Crystal	Symmetry	Case	Method	E<sub>vac</sub> − E<sub>F</sub> [eV]
IrAl	-	slab model of the (110) surface, about 11 Å thick	DFT-r2SCAN	5.16
Ag<sub>2</sub>PdO<sub>2</sub> (010)	Immm, no. 71	9.1 Å film	DFT (LDA)	5.38